Calculated properties

SrNb2O6 (P-31m, no. 162) by DFT (PBEsol) -> static ε_r 23.7; vs experiment: SrNb2O6 (P21/c): static permittivity = 20.1 (ceramic, at 6.5 GHz)
BaSCl (C2/m, no. 12) by DFT (PBEsol) -> static ε_r 10.7